DFT results

Y5ScSb6 in C2/m, Sn substituting for Sb (site 2 of 2), 1 in 18
functional: PBEsol
substitution energy E_sub: 1.24 eV

CuMgS4Sn in Imma, Bi_Mg defect, 1 out of 4
functional: LDA
remark: doubtful: it includes the strain energy of another functional's geometry
substitution energy E_sub: 1.55 eV